Calculated properties

With DFT-PBEsol, we obtain for interstitial S at the asymmetric 52.2° grain boundary (3 -4 0)/(2 -11 10) (Σ75) in bcc Mo (site ranked 31 of 93 from the most stable by a learned potential, 0.67 solute atoms per nm²) (remark: not checked against measurements; the solute changed the boundary's structure) a segregation energy, E$_{seg}$ = E(segregated) − E(most stable site in bulk Mo) of -1.28 eV.